Computed values

Within LDA, the HfW(110) surface in Pm$\bar{3}$m (thickness t = 7.0 Å) (remark: doubtful: it includes the strain energy of another functional's geometry) is found to have an E$_{surf}$ of 2.46 J/m^2.

Within PBEsol, the TiMoC(11$\bar{2}$0) surface in P3m1 (thickness t = 7.5 Å) is found to have an E$_{surf}$ of 3.28 J/m^2.